Calculated properties

Crystal; Case; Method; Remark; Binding energy of occupied level 5 (counted from the highest, with levels of like energy grouped) [eV]
gaseous SiHBr; name: bromosilylene; G0W0@ωB97X-D3(BJ)//ωB97X-D3(BJ); not checked against measurements; 24.4